crystal & symmetry & theory & result \\
\hline
SrMg$_2$Au$_4$ & I4/mmm & the bands' velocities (r²SCAN, with PBEsol's spin-orbit correction) & plasma energy in r2SCAN 4.72 eV \\
Hf$_5$Al$_2$C$_3$ & R$\bar{3}$m & r2SCAN meta-GGA & plasma energy in r2SCAN 3.86 eV; resistivity at 300 K of a square wire 8 nm wide in r2SCAN 24.3 μΩ cm; phonon-limited resistivity at 77 K by Ziman's formula 2.64 μΩ cm; Drude lifetime of the electrons at 300 K in r2SCAN 17.0 fs; rise of the phonon-limited resistivity with temperature at 300 K in r2SCAN 0.392 % per K; ratio of the highest to the lowest resistivity by direction in r2SCAN 5.84 \\
YAgSn & P6$_3$mc & r2SCAN meta-GGA & plasma energy in r2SCAN 1.81 eV; resistivity at 300 K of a square wire 8 nm wide in r2SCAN 89.3 μΩ cm; phonon-limited resistivity at 77 K by Ziman's formula in r2SCAN 6.02 μΩ cm; Drude lifetime of the electrons at 300 K in r2SCAN 46.4 fs; rise of the phonon-limited resistivity with temperature at 300 K in r2SCAN 0.350 % per K; ratio of the highest to the lowest resistivity by direction in r2SCAN 2.92 \\
Nb$_8$InC$_4$ & C2/m & r2SCAN meta-GGA & plasma energy in r2SCAN 2.79 eV; resistivity at 300 K of a square wire 8 nm wide in r2SCAN 53.2 μΩ cm; phonon-limited resistivity at 77 K by Ziman's formula in r2SCAN 8.02 μΩ cm; Drude lifetime of the electrons at 300 K in r2SCAN 9.3 fs; rise of the phonon-limited resistivity with temperature at 300 K in r2SCAN 0.399 % per K; ratio of the highest to the lowest resistivity by direction 2.51 \\
ZrAl$_2$ & Cmmm & r2SCAN meta-GGA & plasma energy in r2SCAN 3.77 eV; resistivity at 300 K of a square wire 8 nm wide in r2SCAN 30.0 μΩ cm; phonon-limited resistivity at 77 K by Ziman's formula 1.66 μΩ cm; Drude lifetime of the electrons at 300 K in r2SCAN 22.1 fs; rise of the phonon-limited resistivity with temperature at 300 K in r2SCAN 0.389 % per K; ratio of the highest to the lowest resistivity by direction in r2SCAN 1.79 \\
Er2GeSi2 & Immm & r2SCAN meta-GGA & plasma energy in r2SCAN 4.10 eV; resistivity at 300 K of a square wire 8 nm wide in r2SCAN 32.1 μΩ cm; phonon-limited resistivity at 77 K by Ziman's formula in r2SCAN 4.12 μΩ cm; Drude lifetime of the electrons at 300 K in r2SCAN 12.2 fs; rise of the phonon-limited resistivity with temperature at 300 K 0.363 % per K; ratio of the highest to the lowest resistivity by direction in r2SCAN 1.77 \\
Hf$_2$Zn & I4/mmm & r2SCAN meta-GGA & plasma energy in r2SCAN 4.33 eV; resistivity at 300 K of a square wire 8 nm wide in r2SCAN 37.8 μΩ cm; phonon-limited resistivity at 77 K by Ziman's formula in r2SCAN 5.84 μΩ cm; Drude lifetime of the electrons at 300 K in r2SCAN 8.4 fs; rise of the phonon-limited resistivity with temperature at 300 K in r2SCAN 0.350 % per K; ratio of the highest to the lowest resistivity by direction in r2SCAN 1.82 \\
Ac3Cu2Ge4 & C2/m & the bands' velocities (r²SCAN, with PBEsol's spin-orbit correction) & plasma energy in r2SCAN 2.62 eV \\
Pd3Te2 & Cmcm & the bands' velocities (r²SCAN, with PBEsol's spin-orbit correction) & plasma energy in r2SCAN 4.49 eV \\
Hf$_2$ZrC$_3$ & P$\bar{3}$m1 & r2SCAN meta-GGA & plasma energy in r2SCAN 3.52 eV; resistivity at 300 K of a square wire 8 nm wide in r2SCAN 51.7 μΩ cm; phonon-limited resistivity at 77 K by Ziman's formula 0.95 μΩ cm; Drude lifetime of the electrons at 300 K in r2SCAN 27.2 fs; rise of the phonon-limited resistivity with temperature at 300 K in r2SCAN 0.509 % per K; ratio of the highest to the lowest resistivity by direction in r2SCAN 1.01 \\
Ta$_5$N$_6$ & P6$_3$/mcm & r2SCAN meta-GGA & plasma energy in r2SCAN 3.06 eV; resistivity at 300 K of a square wire 8 nm wide in r2SCAN 123.0 μΩ cm; phonon-limited resistivity at 77 K by Ziman's formula in r2SCAN 20.69 μΩ cm; Drude lifetime of the electrons at 300 K in r2SCAN 3.7 fs; rise of the phonon-limited resistivity with temperature at 300 K in r2SCAN 0.402 % per K; ratio of the highest to the lowest resistivity by direction 1.40 \\
Pt$_3$Cd$_2$In$_2$ & R$\bar{3}$m & the bands' velocities (r²SCAN, with PBEsol's spin-orbit correction) & plasma energy in r2SCAN 5.35 eV \\